Calculations on Rb2MnI4 (I4/mmm) with LMBJ yield a directional harmonic mean hole mass ⟨1/m$_{h}$*⟩⁻¹ of 1.631 m₀ and a highest spin moment of any atom of 4.318 μB.
With GFN1-xTB (tight binding), we obtain for ordered Sn$_{0.4}$Si$_{0.6}$ (#160) a volume of 26.1 Å³ per atom.
With HSE06, we obtain for ordered Mg$_{0.75}$Hg$_{0.25}$S (#215) a calculated band-gap energy of 3.00 eV.
Calculations on Ga$_{3}$PtMg$_{3}$Ge$_{2}$ (#189) with PBEsol (remark: without LO-TO splitting) yield a maximum zone-center phonon frequency (no LO-TO splitting) of 234 cm^-1.
Calculations on HfTi3Zn2 (P4mm) (on the lattice of HfTi3Cu2) with OFR2 yield a density of states N(E) averaged over approximately E$_{F}$ ± 0.2 eV of 0.913 states/eV per atom.
With SevenNet-0 (machine-learned potential), we obtain for TlNbO3 (P4mm) a formation enthalpy of -2.07 eV/atom.
Calculations on Ca$_{2}$Sr$_{2}$BaO$_{5}$ (#12) with r2SCAN yield an average nearest-neighbor distance around Sr (CN = 6) of 2.572 Å and an average nearest-neighbor distance around Ca (CN = 6) of 2.478 Å.
Calculations on CaMgPO4F (C2/c) (+2.25% shear strain between [100] and [010]) with r2SCAN yield a static dielectric constant ε$_{0}$ of 11.6.
Calculations on Ag$_{2}$MgTe$_{2}$ (#164) with PBEsol yield a compression modulus of 57 GPa.
With r2SCAN, we obtain for MoGe (#221) (keeping the MoSi lattice) (remark: without LO-TO splitting) a maximum zone-center phonon frequency (no LO-TO splitting) of 237 cm^-1.
With rev-vdW-DF2, we obtain for wolframite-type gallium tantalate a calculated minimum direct band gap of 3.727 eV.
With PBEsol, we obtain for FeMn$_{2}$V$_{3}$ (#123) a lowest optical phonon frequency at Γ (imaginary shown as negative) of 128.2 cm^-1.